Calculated properties

When gaseous AlH2(OH2) (name: aquadihydridoaluminium) is calculated with binary-encounter-Bethe (BEB) theory on Hartree-Fock orbitals with an ωB97M-V threshold (remark: not checked against measurements), the 8 eV total electron ionisation (EI) cross-section is 0.490 Å², the 10 eV total electron ionisation (EI) cross-section is 1.10 Å², the 12 eV total electron ionisation (EI) cross-section is 1.75 Å², the 15 eV total electron ionisation (EI) cross-section is 2.86 Å², the 20 eV total electron ionisation (EI) cross-section is 4.34 Å² and the 30 eV total electron ionisation (EI) cross-section is 6.11 Å². When gaseous GaMe(NH2) (name: amido(methyl)gallium) is calculated with binary-encounter-Bethe (BEB) theory on Hartree-Fock orbitals with an ωB97M-V threshold (remark: not checked against measurements), the 8 eV total electron ionisation (EI) cross-section is 0.0831 Å², the 10 eV total electron ionisation (EI) cross-section is 0.401 Å², the 12 eV total electron ionisation (EI) cross-section is 0.886 Å², the 15 eV total electron ionisation (EI) cross-section is 1.79 Å², the 20 eV total electron ionisation (EI) cross-section is 3.70 Å² and the 30 eV total electron ionisation (EI) cross-section is 6.27 Å². We ran binary-encounter-Bethe (BEB) theory on Hartree-Fock orbitals with an ωB97M-V threshold on gaseous Zn(nBu) (name: butylzinc) (remark: not checked against measurements) and found that its 8 eV total electron ionisation (EI) cross-section is 0.236 Å², its 10 eV total electron ionisation (EI) cross-section is 0.721 Å², its 12 eV total electron ionisation (EI) cross-section is 1.30 Å², its 15 eV total electron ionisation (EI) cross-section is 2.71 Å², its 20 eV total electron ionisation (EI) cross-section is 5.69 Å² and its 30 eV total electron ionisation (EI) cross-section is 9.95 Å². We ran binary-encounter-Bethe (BEB) theory on Hartree-Fock orbitals with an ωB97M-V threshold on gaseous Nb(OMe)2 (name: dimethoxoniobium) (remark: not checked against measurements; Hartree-Fock's electronic state may differ from DFT's) and found that its 8 eV total electron ionisation (EI) cross-section is 0.300 Å², its 10 eV total electron ionisation (EI) cross-section is 0.839 Å², its 12 eV total electron ionisation (EI) cross-section is 1.49 Å², its 15 eV total electron ionisation (EI) cross-section is 2.98 Å², its 20 eV total electron ionisation (EI) cross-section is 5.65 Å² and its 30 eV total electron ionisation (EI) cross-section is 9.65 Å². When gaseous YCp (name: (cyclopentadienyl)yttrium) is calculated with binary-encounter-Bethe (BEB) theory on Hartree-Fock orbitals with an ωB97M-V threshold (remark: not checked against measurements; Hartree-Fock's electronic state may differ from DFT's; a ground state's spin is unsure), the 8 eV total electron ionisation (EI) cross-section is 2.53 Å², the 10 eV total electron ionisation (EI) cross-section is 4.23 Å², the 12 eV total electron ionisation (EI) cross-section is 5.96 Å², the 15 eV total electron ionisation (EI) cross-section is 7.84 Å², the 20 eV total electron ionisation (EI) cross-section is 10.7 Å² and the 30 eV total electron ionisation (EI) cross-section is 14.3 Å². We ran binary-encounter-Bethe (BEB) theory on Hartree-Fock orbitals with an ωB97M-V threshold on gaseous Zr(OEt) (name: ethoxozirconium) (remark: not checked against measurements; Hartree-Fock's electronic state may differ from DFT's) and found that its 8 eV total electron ionisation (EI) cross-section is 1.32 Å², its 10 eV total electron ionisation (EI) cross-section is 2.65 Å², its 12 eV total electron ionisation (EI) cross-section is 3.72 Å², its 15 eV total electron ionisation (EI) cross-section is 5.15 Å², its 20 eV total electron ionisation (EI) cross-section is 7.48 Å² and its 30 eV total electron ionisation (EI) cross-section is 10.4 Å². We ran binary-encounter-Bethe (BEB) theory on Hartree-Fock orbitals with an ωB97M-V threshold on gaseous Mo(NtBu)2 (name: bis(tert-butylimido)molybdenum) (remark: not checked against measurements; Hartree-Fock's electronic state may differ from DFT's; a ground state's spin is unsure) and found that its 8 eV total electron ionisation (EI) cross-section is 0.288 Å², its 10 eV total electron ionisation (EI) cross-section is 0.858 Å², its 12 eV total electron ionisation (EI) cross-section is 1.75 Å², its 15 eV total electron ionisation (EI) cross-section is 4.24 Å², its 20 eV total electron ionisation (EI) cross-section is 10.6 Å² and its 30 eV total electron ionisation (EI) cross-section is 20.0 Å². When gaseous Cu(vtms) (name: (vinyltrimethylsilane)copper) is calculated with binary-encounter-Bethe (BEB) theory on Hartree-Fock orbitals with an ωB97M-V threshold (remark: not checked against measurements; Hartree-Fock's electronic state may differ from DFT's), the 8 eV total electron ionisation (EI) cross-section is 0.965 Å², the 10 eV total electron ionisation (EI) cross-section is 1.66 Å², the 12 eV total electron ionisation (EI) cross-section is 2.22 Å², the 15 eV total electron ionisation (EI) cross-section is 3.55 Å², the 20 eV total electron ionisation (EI) cross-section is 7.22 Å² and the 30 eV total electron ionisation (EI) cross-section is 12.8 Å².